We ran r2SCAN+rVV10 on rescaled r2SCAN geometries on Ar bound to the Zr vacancy in ZrSi2 in Cmcm (Ar coordinated by 10 Si) (remark: not checked against measurements) and found that its interstitial Ar–vacancy binding energy without zero-point correction (positive = attractive) is 3.45 eV and its vacancy trap binding energy for the argon interstitial (attraction positive, r2SCAN ZPVE included) is 3.44 eV.